{"formula": "Y2MgNi3Ge4", "sg": "P-4m2", "xc": "r2SCAN meta-GGA", "avg. Bader vol. (Y) [Å3]": 15.5, "avg. Bader vol. (Mg) [Å3]": 5.7, "avg. Bader vol. (Ni) [Å3]": 15.8, "avg. Bader vol. (Ge) [Å3]": 21.0}
{"formula": "intermetallic Ti3RhIr2", "sg": "Cmmm", "xc": "r2SCAN meta-GGA", "avg. Bader vol. (Ti) [Å3]": 9.1, "avg. Bader vol. (Rh) [Å3]": 19.1, "avg. Bader vol. (Ir) [Å3]": 21.2}
{"formula": "intermetallic MgAu5Zn", "sg": "P4/mmm", "xc": "r2SCAN meta-GGA", "avg. Bader vol. (Mg) [Å3]": 5.6, "avg. Bader vol. (Au) [Å3]": 21.5, "avg. Bader vol. (Zn) [Å3]": 11.2}
{"formula": "magnesium manganese phosphide (MgMnP)", "sg": "P4/nmm", "xc": "r2SCAN meta-GGA", "avg. Bader vol. (Mg) [Å3]": 6.0, "avg. Bader vol. (Mn) [Å3]": 12.8, "avg. Bader vol. (P) [Å3]": 27.5}
{"formula": "palladium zirconium telluride (PdZrTe2)", "sg": "P3m1", "xc": "r²SCAN+rVV10", "avg. Bader vol. (Pd) [Å3]": 20.2, "avg. Bader vol. (Zr) [Å3]": 15.0, "avg. Bader vol. (Te) [Å3]": 38.4}
{"formula": "intermetallic Lu3Ni8Al", "sg": "P63/mmc", "xc": "r2SCAN meta-GGA", "avg. Bader vol. (Lu) [Å3]": 14.1, "avg. Bader vol. (Ni) [Å3]": 14.6, "avg. Bader vol. (Al) [Å3]": 7.5}
{"formula": "intermetallic Zr2IrAl3", "sg": "P63/mmc", "xc": "r2SCAN meta-GGA", "avg. Bader vol. (Zr) [Å3]": 15.8, "avg. Bader vol. (Ir) [Å3]": 34.0, "avg. Bader vol. (Al) [Å3]": 12.2}
{"formula": "intermetallic La3Mg3Ir2In", "sg": "P-62m", "xc": "r2SCAN meta-GGA", "avg. Bader vol. (La) [Å3]": 23.5, "avg. Bader vol. (Mg) [Å3]": 8.2, "avg. Bader vol. (Ir) [Å3]": 37.6, "avg. Bader vol. (In) [Å3]": 46.4}
{"formula": "LiVCl4", "sg": "P-1", "xc": "r²SCAN+U+rVV10", "avg. Bader vol. (Li) [Å3]": 3.4, "avg. Bader vol. (V) [Å3]": 9.3, "avg. Bader vol. (Cl) [Å3]": 28.1}
{"formula": "WHgO3F2", "sg": "P21/m", "xc": "r2SCAN meta-GGA", "avg. Bader vol. (Hg) [Å3]": 19.9, "avg. Bader vol. (W) [Å3]": 8.8, "avg. Bader vol. (O) [Å3]": 16.3, "avg. Bader vol. (F) [Å3]": 14.5}
{"formula": "Ca3Ni7Cu2", "sg": "R-3m", "xc": "r2SCAN meta-GGA", "avg. Bader vol. (Ca) [Å3]": 12.4, "avg. Bader vol. (Ni) [Å3]": 15.4, "avg. Bader vol. (Cu) [Å3]": 13.7}
{"formula": "Ba5Al5Sn", "sg": "P-6m2", "xc": "r2SCAN meta-GGA", "avg. Bader vol. (Ba) [Å3]": 31.0, "avg. Bader vol. (Al) [Å3]": 28.4, "avg. Bader vol. (Sn) [Å3]": 60.9}
{"formula": "IrCu5Al6", "sg": "Immm", "xc": "r2SCAN meta-GGA", "avg. Bader vol. (Ir) [Å3]": 29.0, "avg. Bader vol. (Cu) [Å3]": 17.2, "avg. Bader vol. (Al) [Å3]": 6.8}
{"formula": "intermetallic LaScSn", "sg": "I4/mmm", "xc": "r2SCAN meta-GGA", "avg. Bader vol. (La) [Å3]": 27.8, "avg. Bader vol. (Sc) [Å3]": 17.8, "avg. Bader vol. (Sn) [Å3]": 43.4}
{"formula": "Ni3Te4Se2", "sg": "C2/m", "xc": "r2SCAN meta-GGA", "avg. Bader vol. (Ni) [Å3]": 12.1, "avg. Bader vol. (Te) [Å3]": 26.6, "avg. Bader vol. (Se) [Å3]": 23.7}
{"formula": "ordered FeAs0.5P1.5", "sg": "Pm", "xc": "r2SCAN meta-GGA", "avg. Bader vol. (Fe) [Å3]": 9.8, "avg. Bader vol. (As) [Å3]": 15.6, "avg. Bader vol. (P) [Å3]": 14.6}